Simulation summary

Compound; Symmetry; Functional; Calculated VBM–CBM gap [eV]
La6MgInC2; Fm-3m; r2SCAN+rVV10; 0.0
RbNaCu2O4; Pmmn; HSE; 2.8
FeNb2S6; P6_3/mcm; HSE; 1.8
CaWO4; I41/a; DD-r2SCANH with spin-orbit coupling; 7.0